wolframite-type MnMoO4 in #13, at 600 K by r2SCAN+U => median MFP of heat-carrying phonons 4.3 nm, median group speed of heat-conducting phonon modes 2.9 km s⁻¹, median heat-carrier lifetime 1.5 ps
ZrPdGe in #62, conduction-band electrons by r2SCAN + spin-orbit coupling (remark: The undoped crystal's own electrons and holes change the coefficient by 10 μV/K or more up to 10²⁰ per cm³ at 300 K, up to 10²¹ at 600 K and up to 10²¹ at 900 K, and the second set's often at heavier doping and lower temperature too. Those values hang on the overlap, and on giving electrons and holes the same relaxation time. HSE06 gives these bands no gap) => Seebeck coefficient S at T = 600 K and doping concentration 1e+18 cm⁻³ -21 μV K⁻¹, Seebeck coefficient S at T = 600 K and doping concentration 1e+19 cm⁻³ -23 μV K⁻¹, Seebeck coefficient S at T = 600 K and doping concentration 1e+20 cm⁻³ -37 μV K⁻¹, Seebeck coefficient S at T = 600 K and doping concentration 1e+21 cm⁻³ -74 μV K⁻¹